First-principles data

formula, case, functional, remark, result
free-standing (110) slab of monoclinic (P21/c) HfO₂ with 8 cation layers, "1 × (O → NH) per face per cell, cell area 38 Å²", HSE06 on r2SCAN+rVV10 geometries, this method missed its lab check; sensitive to the arrangement of H; the k-mesh can miss a band edge, "ionisation energy (from the bulk band edge, mean of both faces) 6.56 eV"
"freestanding (111)-oriented Hf₀.₅Zr₀.₅O₂ thin film 3 cation layers thick, cut from the ferroelectric orthorhombic Pca2_1 phase", "P ∥ c, alternating Hf/Zr planes, 4 H₂O(ads)/45 Å² on each face", r2SCAN+rVV10, not checked against measurements; some molecules are loosely bound and turn easily; sensitive to the arrangement of H; the k-mesh can miss a band edge, ionisation energy (polarization's positive face) 5.26 eV; ionisation energy (polarization's negative face) 7.64 eV; electron affinity (polarization's positive face) 1.07 eV; electron affinity (polarization's negative face) 3.45 eV; calculated band gap (counting any surface states) 4.19 eV
a free-standing (001) film of 6 cation layers cut from polar orthorhombic (Pca21) ZrO2, "polar axis c, bare, faces named by its polarization as cut", r2SCAN+rVV10, "not checked against measurements; the film left that phase as it relaxed, and what it became depends on the search; the k-mesh can miss a band edge", ionisation energy (polarization's positive face) 7.46 eV; ionisation energy (polarization's negative face) 7.46 eV; electron affinity (polarization's positive face) 3.33 eV; electron affinity (polarization's negative face) 3.33 eV; calculated band gap (counting any surface states) 4.14 eV